DFT results

PBE+D3 predicts that the (11-20) face of ordered Ga<sub>0.5</sub>Al<sub>0.5</sub>As [P3m1] (film 6.0 angstroms in thickness) has an electron affinity (EA) of 4.42 eV.
PBEsol+D3 predicts that the neutral V<sub>Si</sub> defect (site 2 of 2) in ordered Ge<sub>0.5</sub>Si<sub>2.5</sub>N<sub>4</sub> [I-4] (supercell of 28 atoms) has a net spin magnetic moment per cell of 4 μ_B and a maximum atom-resolved spin moment of 0.524 μ_B.
GGA-PBE gives the F<sub>O</sub> defect in η-Zr<sub>4</sub>Pd<sub>2</sub>O (1 in every 4 substituted) (remark: doubtful: it includes the strain energy of another functional's geometry) a ΔE<sub>sub</sub> of 2.08 eV.
GGA-PBEsol predicts that the neutral V<sub>Zn</sub> defect in ordered Mg<sub>0.5</sub>Zn<sub>0.5</sub>Se [P3m1] (supercell of 36 atoms) (remark: doubtful: the moment doesn't fit the electron count, so bands are partly filled on this k-mesh) has a net spin magnetic moment per cell of 1.49 μ_B and a maximum atom-resolved spin moment of 0.176 μ_B.
PET-OMAD-S (machine-learned potential) predicts that the neutral V<sub>S</sub> defect (site 3 of 3) in LiTi<sub>3</sub>S<sub>6</sub> [P-3m1] (40 atoms per supercell, pure elements as reference) (remark: doubtful: it includes the strain energy of another functional's geometry) has a formation enthalpy of 3.40 eV.
GGA-PBEsol predicts that a neutral H interstitial in RbMnSb [P4/nmm] (under -1.5% of biaxial strain in the (001) plane (on the ordered crystal's own axes), 24-atom cell) (remark: doubtful) has a maximum atom-resolved spin moment of 3.757 μ_B.
SevenNet-l3i5 (machine-learned potential) gives KLaHf2O6 [Fm-3m] an average volume per atom of 14.1 Å³ per atom.
GGA-PBE predicts that the neutral Hf<sub>i</sub> defect in HfO<sub>2</sub> (hafnia) [P-3m1] (27-atom supercell, O-rich conditions) (remark: doubtful: it includes the strain energy of another functional's geometry) has a formation enthalpy of 10.02 eV.